Compound & Case & Method & Remark & Result \\
\hline
hydroxylated monoclinic HfO2(-111) surface (2.3 terminal OH/nm², 2.3 bridging OH/nm²) & C atom (bonded to 4 C; one of 2 alike) of intact adsorbed 2,2,6,6-tetramethyl-3,5-heptanedione (enol), surface concentration Γ = 0.57 nm⁻² & r2SCAN on r2SCAN+rVV10 geometries & at best metastable, as a reacted form is lower & Bader charge of C (ground state) 0.07 e; Bader charge of C (with the core hole, counting its charge) -1.00 e; adsorbate's gain of Bader electrons with the core hole (which overstates the charge transfer) 0.09; range of the initial-state C 1s shifts over the like atoms (highest less lowest) 0.12 eV \\
the gas-phase oxygen transfer MoCp(CO)(NO) + N2O → MoOCp(CO)(NO) + N2 & - & ωB97X-D3(BJ) (ωB97X-V for some structures) & - & reaction entropy at 298 K and 1 bar 3.1 J/(mol K); zero-point contribution to the reaction enthalpy -8.7 kJ/mol \\
gaseous Ir(CO)2(NO) & name: dicarbonyl(nitrosyl)iridium & G0W0@ωB97X-D3(BJ)//ωB97X-D3(BJ) & not checked against measurements & binding energy of occupied level 13 (counted from the highest, with levels of like energy grouped) 36.7 eV \\
GaN (P63mc) with Ti on 6.25% of the Ga sites (2.7×10²¹ cm⁻³) & periodic array of neutral dopants, at the undoped r2SCAN lattice, site symmetry m, no spin-orbit coupling & TASK on r2SCAN geometries & not checked against measurements; another form is close in energy, and other methods may prefer it; the band is ill-defined, so it's taken as rigid; dopant states pin the Fermi level, so the carrier count is an estimate & Fermi level above the conduction band edge 0.462 eV \\